crystal  theory  remark  result
a-Al0.39B0.32Si0.18K0.11O1.48  r2SCAN with HSE06's shift  a learned potential made the glass  calculated Tauc gap 6.62 eV; refractive index at 633 nm 1.521
a-Ge43Sb20Se18Te19  r2SCAN with HSE06's shift  a learned potential made the glass; this method failed a lab check: Tauc gap, between like materials  calculated Tauc gap 0.349 eV
amorphous Ta45Te55 oxide  r2SCAN with HSE06's shift  a learned potential made the glass  calculated Tauc gap 3.85 eV; refractive index at 633 nm 2.105
a-Hf0.59Zr0.35Ti0.06O2  r2SCAN with HSE06's shift  a learned potential made the glass  calculated Tauc gap 4.63 eV; refractive index at 633 nm 2.127
amorphous Sn65Ga16In13Zn6 oxide  r2SCAN with HSE06's shift  a learned potential made the glass  calculated Tauc gap 2.41 eV; refractive index at 633 nm 2.038
a-Ge40Se39Si21  r2SCAN with HSE06's shift  a learned potential made the glass; this method failed a lab check: Tauc gap, between like materials  calculated Tauc gap 1.04 eV
a-Hf0.58Ti0.36Si0.06O2  r2SCAN with HSE06's shift  a learned potential made the glass  calculated Tauc gap 4.29 eV; refractive index at 633 nm 2.186
a-In0.7Ga0.13Sn0.12W0.05O1.635  r2SCAN with HSE06's shift  a learned potential made the glass  calculated Tauc gap 2.57 eV; refractive index at 633 nm 2.087
amorphous La52Ti31Hf17 oxide  r2SCAN with HSE06's shift  a learned potential made the glass  calculated Tauc gap 4.72 eV; refractive index at 633 nm 2.110
a-Nb0.85La0.08Si0.07O2.385  r2SCAN with HSE06's shift  a learned potential made the glass  calculated Tauc gap 4.13 eV
a-Si0.78Mg0.22OxNy (N/(N+O) = 0.25)  r2SCAN with HSE06's shift  a learned potential made the glass  calculated Tauc gap 5.42 eV; refractive index at 633 nm 1.639
a-Hf0.58Ta0.29Zr0.07Al0.06O2.115  r2SCAN with HSE06's shift  a learned potential made the glass  calculated Tauc gap 4.87 eV; refractive index at 633 nm 2.112